First-principles data

[TiO(C₂H₄O₂)(H₂O)₄]2+ (solvent: water), distorted octahedral, singlet, ligand bound by 1 carboxyl O, protonated at carboxyl O; ligand, in any protonation state: acetate by B3LYP-D4/C-PCM with no outer waters => distance from the Ti center to the coordinated carboxyl oxygen 2.427 Å, Ti–O(oxido) bond length 1.612 Å, min. Ti–water bond length 2.051 Å, largest Ti–O_w bond distance 2.119 Å